r²SCAN gives a neutral Al vacancy (site 1 of 6) in trigonal Ir3RhAl6 (#156) (30-atom cell) a largest shift of a host atom of 0.088 Å.